{"formula": "Mg2Zr5O12", "sg": "P1", "xc": "r2SCAN, at 0 K, by one route", "spontaneous polarisation [μC/cm²]": 39.9}
{"formula": "BiScO4", "sg": "P2/c", "xc": "r2SCAN, at 0 K, by one route", "spontaneous polarisation [μC/cm²]": 0}